Simulation summary

amorphous SiO$_2$ surface bearing 4.1 OH groups per nm², reaction O-[C3H9Si]* + AlMe2(OiPr) → O-AlMe(OiPr)* + [C3H9Si]Me (AlMe2(OiPr) = isopropoxodimethylaluminium) at a full inhibitor layer of (dimethylamino)trimethylsilane (bound by SiMe3(NMe2) + H* → SiC3H9* + C2H7N; 2.8 per nm²), less one molecule per cell,, in-plane cell area 1.45 nm², pressure of the gas 10 Pa by transition-state theory on HSE06-D3(BJ)//r2SCAN+rVV10 (remark: not checked against measurements; one patch of a glass that a learned potential made; the slab has a lower form; with estimated vibrations) → log10 of the rate constant of the reaction from the adsorbed state in s⁻¹ (250 °C) -4.7
bare Ru(0001) surface, reaction C6H9* + H2 → hexyne + H* at a full inhibitor layer of 3-hexyne (bound by hexyne → C6H9* + ½ H2; 3.2 per nm²), in-plane cell area 1.57 nm², pressure of the gas 10 Pa by transition-state theory on optB88-vdW//r2SCAN+rVV10 (remark: r2SCAN+rVV10 missed its lab check on layers' densities and losses; a barrierless path may exist; a higher saddle may lie on the way) → log10 of the rate constant of the reaction from the adsorbed state in s⁻¹ (250 °C) 10.8, log10 of the reverse rate constant in s⁻¹ (250 °C) 8.1, log10 of the reaction probability per collision (250 °C) -11.1
amorphous Al$_2$O$_3$ surface bearing 7.2 OH groups per nm², reaction MoCl5 → MoCl4* + Cl* at a full inhibitor layer of acetic acid (bound by AcOH + OH* → C2H3O2* + H2O; 5.4 per nm²), in-plane cell area 1.11 nm², pressure of the gas 10 Pa by transition-state theory on HSE06-D3(BJ)//r2SCAN+rVV10 (remark: not checked against measurements; from a constrained structure, not a true saddle; one patch of a glass that a learned potential made; the reference layer relaxed to a lower form; the slab has a lower form; with estimated vibrations) → log10 of the rate constant of the reaction from the adsorbed state in s⁻¹ (400 °C) -14.7
amorphous HfO$_2$ surface bearing 6.7 OH groups per nm², reaction [C2H3O2]* + Hf(MeCp)2Me(OMe) → Me* + [C2H3O2]Hf(MeCp)2(OMe)* (Hf(MeCp)2Me(OMe) = methoxo(methyl)bis(methylcyclopentadienyl)hafnium) at a full inhibitor layer of acetic acid (bound by AcOH + OH* → C2H3O2* + H2O; 6.7 per nm²), less one molecule per cell,, in-plane cell area 1.19 nm², pressure of the gas 10 Pa by transition-state theory on HSE06-D3(BJ)//r2SCAN+rVV10 (remark: not checked against measurements; one patch of a glass that a learned potential made; with estimated vibrations) → log10 of the rate constant of the reaction from the adsorbed state in s⁻¹ (250 °C) -7.7
amorphous Si$_3$N$_4$ with 4.3 NH$_2$ and 4.3 NH per 100 Å² of surface, reaction [C2H3O2]* + Ru(EtCp)2 → EtCp* + [C2H3O2]Ru(EtCp) (Ru(EtCp)2 = bis(ethylcyclopentadienyl)ruthenium) at a full inhibitor layer of acetic acid (bound by AcOH + NH2* → C2H3O2* + NH3; 4.3 per nm²), in-plane cell area 1.16 nm², pressure of the gas 10 Pa by transition-state theory on HSE06-D3(BJ)//r2SCAN+rVV10 (remark: not checked against measurements; from a constrained structure, not a true saddle; its edge-sharing tetrahedra may be unusually reactive; one patch of a glass that a learned potential made; the slab has a lower form; with estimated vibrations) → log10 of the rate constant of the reaction from the adsorbed state in s⁻¹ (250 °C) -45.7